[PBEsol at r2SCAN's lattice] aluminum nitride, N_i–Ga_Al pair, charge state -3, C1 symmetry, close to Cs: bond length N-Al (the shortest at the defect) = 1.795 Å